| formula | symmetry | system | functional | remark | result |
|---|---|---|---|---|---|
| oxidative addition Pt(CH3)2(CO)2(g) + H2(g) → PtH2(CH3)2(CO)2(g) | - | - | CCSD(T)//ωB97X-D3(BJ) | the same calculation in ωB97M-V missed its lab check on activation energies; its basis overbinds saddles with such heavy atoms, so the barrier is probably too low | enthalpy of activation at 298 K (singlet pathway, from separated reactants) 106.5 kJ mol⁻¹ |
| dipalladium silicide | #189 | V_Pd–N complex, the lowest of the inequivalent Pd sites, N next to 2 Si, including the vacancy's formation, N taken from NH3 with release of H2, removed Pd referred to the pure element | r2SCAN+rVV10 on rescaled r2SCAN geometries | not checked against measurements | heat of solution without zero-point correction 3.97 eV; solution energy including r2SCAN zero-point energy 3.53 eV |
| decomposition of *CH2NH to *CH2 and *NH over ScSi(010) terminated by both Sc and Si (lattice constants c < a < b) | - | - | harmonic transition-state theory on rev-vdW-DF2 | this method missed its lab check on barriers; the program warned about an electronic state | log10 kf(200 °C) in s⁻¹ -1.7; log10 kf(300 °C) in s⁻¹ 0.9; log10 kf(400 °C) in s⁻¹ 2.7; log10 of the reverse rate constant in s⁻¹ at 300 °C, per site at unit coverages 0.5; log10 of the reactive uptake coefficient per gas-surface collision at T = 300 °C -0.7 |
| gaseous SeO2F | - | name: fluorodioxoselenium | ωB97M-V//ωB97X-D3(BJ) | - | energy change of the anion on relaxation from the neutral geometry -0.40 eV |
| amorphous Ga-Zn mixed oxide with a molar Ga-to-Zn ratio of 2:1 | - | Ga atom (neighbours O at 1.83, 1.84, 1.84 and 1.88 Å; nearest metal Ga at 3.17 Å), pristine structure from quench run 2 | LAK ΔSCF on r2SCAN geometries | not checked against measurements; a learned potential made the glass | ΔBE(Ga 2p) relative to the Ga mean in the defect-free film 0.26 eV |
| aluminum-terminated CsCl-type RuAl(100) surface after adsorption of one nitrogen atom per cell | - | surface unit cell of area 142 Å² | r2SCAN + Boltzmann transport | this method missed its lab check on pure metals; a wider cell would probably scatter more | 1 - p (0 for a specular surface) 0.199; dρ/d(1/t) per surface in the thick-film limit 1.66 μΩ cm nm; diffuse scattering cross section per defect 26.4 Å²; increase in ρt over the clean surface, normalized to 1 defect per nm² 2.20 μΩ cm nm |
| the reaction SiH2F* → SiH2* + F* on Ir(211) | - | - | harmonic transition-state theory on RPBE//rev-vdW-DF2 | a pose with a barely broken bond is lower | log10 kf(200 °C) in s⁻¹ 3.2; log10 kf(300 °C) in s⁻¹ 4.8; log10 kf(400 °C) in s⁻¹ 6.0 |
| InAl7N8 (indium aluminum nitride) | #8 | Al-site P (P_Al), chemically ordered alloy, 2a site, 4 N neighbors, mean bond length 1.91 Å | r²SCAN | - | Bader charge on P for defect charge state q = +2 3.42 e; Bader charge on P for defect charge state q = 0 1.90 e |
| clean TiN(100) | - | (1-ethyl-1,4-cyclohexadiene)(ethylbenzene)ruthenium adsorbed on a full inhibitor layer of acetylacetone (enol) (bound by Hacac → C5H7O2* + ½ H2; 3.4 per nm²), A = 1.78 nm² per cell | rev-vdW-DF2//r2SCAN+rVV10 | not checked against measurements | molecular ΔE_ads (negative for binding) -0.60 eV |
| MoSi2 | I4/mmm | interstitial Mo | r2SCAN + dilute-defect thermodynamics | not checked against measurements; a host atom left its site as it relaxed; may not be converged with the cell's size | E_f,eff (low T, stoichiometric composition) 8.99 eV |
| BBr3 on the hydroxylated (0001) face of alpha-phase Al2O3 bearing 15.3 bridging OH nm⁻² | - | intact molecule, surface coverage 0.73 nm^-2 | HSE06-D3//r2SCAN+rVV10 | not checked against measurements; a bond of the surface opens | adsorption energy (negative if bound) -1.85 eV |
| gaseous ClF3 | - | name: chlorine trifluoride | B2GP-PLYP-D3(BJ)//ωB97X-D3(BJ) | not checked against measurements | vertical IE 13.21 eV; adiabatic IP 12.51 eV; EA_v 1.17 eV; electron affinity (adiabatic) 3.50 eV; VDE (anion) 5.45 eV |